Formula; Space group; Theory; Volume [Å³ per atom]
ordered Cd0.8Hg0.2S0.2Te0.8; Cm, monoclinic; vdW-DF; 36.3